Ta4NbRe3 (P4/mmm) by GGA-PBEsol => elastic shear modulus 133 GPa, Young's modulus (Y) 343 GPa
Sr4Bi2Te (I-42d) by r²SCAN+rVV10 => elastic shear modulus 21 GPa, Young's modulus (Y) 53 GPa